Computed values

Within rev-vdW-DF2, SrAg4In [F-43m] is found to have a N(E) within ~0.2 eV of EF of 0.459 states/eV per atom. Within r2SCAN-L, CuAu-ordered GaAlN2 (shear strain of +1.12% between the [100] and [001] directions) is found to have a strain energy per atom of 0.723 meV per atom and a τ of 1.899 GPa.